First-principles data

| compound | case | theory | remark | result |
|---|---|---|---|---|
| Si2H6 adsorbed on chlorinated monoclinic HfO2(-111), with 2.3 terminal Cl and 6.9 bridging Cl per nm² | coverage 0.76 per nm², intact | HSE06-D3//r2SCAN+rVV10 | not checked against measurements | electronic adsorption energy ΔE_ads, exothermic negative -0.44 eV |
| Cu2O(111) (clean surface) | etch step HBr(g) → Br (on 1 Cu) + H (on 1 O), with the surface's Cu-Cu formed, and Cu-Cu parted (HBr splitting its H-Br bond, starting over Cu and O), periodic slab with a lateral area of 1.24 nm² | RPBE//r2SCAN+rVV10 | not checked against measurements; the surface is metastable, as it has a lower form | relative energy of the product (separated reactants = 0) -1.35 eV |